crystal, method, remark, bond dissociation energy at 0 K [eV]
gas-phase dissociation GeHMe2Cl → GeHMeCl + CH3, B2GP-PLYP-D3(BJ)//ωB97X-D3(BJ), not checked against measurements, 3.38
gas-phase Si(SiCl₃)Cl fragmentation yielding SiCl and SiCl₃, ωB97M-V//ωB97X-D3(BJ), not checked against measurements, 2.61
gas-phase dissociation SiEt2Cl2 → SiEt2Cl + Cl, CCSD(T)//ωB97X-D3(BJ), not checked against measurements, 4.95
the gas-phase dissociation AlH3(NH3) → AlH2(NH3) + H, B2GP-PLYP-D3(BJ)//ωB97X-D3(BJ), not checked against measurements, 3.67
the gas-phase dissociation CClI3 → CI3 + Cl, B2GP-PLYP-D3(BJ)//ωB97X-D3(BJ), not checked against measurements, 2.77
gas-phase bond fission of MoSF₂ yielding MoF₂ + S, B2GP-PLYP-D3(BJ)//ωB97X-D3(BJ), not checked against measurements; spin-contaminated, 4.68